First-principles data

A (100) slab of LiInO2 (space group I4_1/amd) (6.5 Å thick) was studied in HSE06@PBE, where its ionization energy equals 6.57 eV.

Within DFT (LDA), a (0001) slab of β-MoSi2 (space group P6_222) (8.8 Å thick) is found to have a surface energy of 2.37 J/m2.

Within SevenNet-0+D3(BJ) (machine-learned potential), WMoTe4 (space group Cm) is found to have a lowest optical phonon at the zone centre (negative if imaginary) of 45.52 cm⁻¹.

Within DFT (LDA), a thin (111)-oriented layer of Co (approximately 10 Å thick, with Pt on the outermost Co sites) is found to have a computed band gap of 0.00 eV.

Within PBE+D3(BJ), a 2D slab of NbNBr (space group P3m1) (thickness 1 layer) is found to have a computed band gap of 0.00 eV.

Within DFT-PBEsol, the (001) surface of NaTl (space group Fd-3m) (3.7 Å film) is found to have a surface energy of 0.37 J/m2.

Within PBE+D3(BJ), PtSeTe (space group P3m1) (remark: doubtful) is found to have a density of states within about 0.4 eV of the Fermi level of 0.331 states/eV per atom.

Within DFT-PBEsol, ordered CdS0.8Te0.2 (space group I-4m2) is found to have an energy of formation of -0.57 eV/atom.